We ran DFT (r2SCAN) on hexagonal ScZr2Be3Si3 (space group P-62m, no. 189) and found that its cell volume per atom is 14.7 A^3/atom.

We ran DFT (r2SCAN) on trigonal Hf2TiNbGa2 (space group P-3m1, no. 164) and found that its bulk modulus is 134 GPa.